Relaxed structures from a DFT study of the aqueous cleavage of the Ge-O bond of Ge(OH)3-OSiH3 (a cluster model of SiGe's oxide) by acid hydrolysis with H3O⁺; 2 further explicit waters

They can include metastable forms and fragments. Learned potentials proposed many of the starting structures.

The reactants' complex (1 Ge, 13 H, 7 O and 1 Si atoms, charge +1, singlet), relaxed in B3LYP-D4 in a continuum of water:
22
pbc="F F F"
O -1.014 1.057 -1.241
Ge -0.168 1.297 0.305
O -1.313 0.56 1.437
O 0.275 2.969 0.656
O 1.374 0.427 0.291
Si 2.947 0.832 0.682
O -1.441 -1.55 -1.548
O 0.925 -2.15 -0.816
O -2.67 -1.721 0.666
H -0.592 1.52 -1.985
H -1.017 0.59 2.362
H -0.489 3.567 0.725
H 3.432 1.905 -0.216
H 3.74 -0.401 0.492
H 3.017 1.285 2.091
H -0.486 -1.871 -1.314
H -2.007 -1.697 -0.689
H -1.348 -0.553 -1.604
H 1.552 -2.313 -1.539
H 1.19 -1.288 -0.427
H -3.626 -1.564 0.615
H -2.283 -0.902 1.055

The products' complex (1 Ge, 13 H, 7 O and 1 Si atoms, charge +1, singlet), relaxed in B3LYP-D4 in a continuum of water:
22
pbc="F F F"
O 0.51 0.098 3.748
Ge 0.459 0.198 1.986
O 1.068 1.804 1.538
O 1.479 -0.988 1.135
O -1.211 -0.59 -1.372
Si -2.375 -1.471 -2.173
O 1.808 2.034 -1.111
O -1.133 -0.181 1.289
O 1.355 -0.431 -1.455
H 0.094 -0.711 4.094
H 0.667 2.533 2.042
H 2.367 -1.08 1.522
H -1.913 -1.563 -3.574
H -2.507 -2.825 -1.581
H -3.683 -0.776 -2.101
H 1.525 2.106 -0.168
H 1.549 0.594 -1.402
H 1.208 2.613 -1.609
H -1.857 0.351 1.663
H -1.286 -0.435 -0.393
H 0.344 -0.521 -1.554
H 1.532 -0.761 -0.523

An intermediate (1 Ge, 13 H, 7 O and 1 Si atoms, charge +1, singlet), relaxed in B3LYP-D4 in a continuum of water:
22
pbc="F F F"
O 0.087 0.727 1.399
Ge 0.707 0.003 -0.123
O 2.209 0.62 -0.851
O -0.533 -0.746 -1.204
O 1.398 -1.52 0.557
Si 2.877 -2.237 0.559
O -2.605 1.011 1.462
O -2.974 -0.143 -0.692
O -0.302 1.801 -0.909
H 0.392 0.201 2.158
H 2.1 1.474 -1.299
H -0.419 -1.712 -1.217
H 3.338 -2.531 -0.822
H 3.893 -1.382 1.225
H 2.752 -3.511 1.308
H -1.612 0.982 1.516
H -2.845 1.951 1.442
H -2.875 0.4 0.238
H -2.018 -0.398 -0.964
H -3.323 0.464 -1.369
H 0.018 2.641 -0.539
H -0.266 1.905 -1.875

An intermediate (1 Ge, 13 H, 7 O and 1 Si atoms, charge +1, singlet), relaxed in B3LYP-D4 in a continuum of water:
22
pbc="F F F"
O -0.428 0.933 2.08
Ge 0.698 0.03 1.039
O 1.493 0.874 -0.293
O 1.235 -1.591 1.527
O -0.708 -0.836 0.002
Si -0.908 -2.487 -0.329
O 0.047 1.568 -2.563
O -2.126 0.753 -1.214
O 2.246 0.824 2.197
H -1.349 0.672 1.912
H 0.928 1.017 -1.088
H 2.093 -1.598 1.98
H -2.061 -2.538 -1.254
H 0.309 -3.011 -0.981
H -1.208 -3.209 0.922
H 0.222 1.074 -3.381
H -1.438 1.185 -1.785
H 0.209 2.499 -2.786
H -2.47 1.447 -0.628
H -1.377 -0.135 -0.508
H 2.477 1.747 1.99
H 2.115 0.784 3.161

An intermediate (1 Ge, 13 H, 7 O and 1 Si atoms, charge +1, singlet), relaxed in B3LYP-D4 in a continuum of water:
22
pbc="F F F"
O 0.995 1.722 -1.975
Ge 0.259 0.541 -0.863
O -0.985 1.162 0.272
O 1.181 -0.89 -0.341
O 1.699 1.469 0.535
Si 2.65 0.711 1.717
O -0.895 -0.35 -1.997
O -2.486 -0.868 1.309
O -2.363 -2.059 -0.885
H 0.606 1.647 -2.863
H -0.596 1.74 0.948
H 0.824 -1.705 -0.731
H 3.219 1.8 2.542
H 3.729 -0.07 1.081
H 1.751 -0.147 2.511
H 1.89 2.397 0.317
H -1.745 -1.387 -1.404
H -1.453 0.244 -2.526
H -1.932 -0.084 1.059
H -2.01 -1.309 2.031
H -2.437 -1.65 0.088
H -1.9 -2.914 -0.826
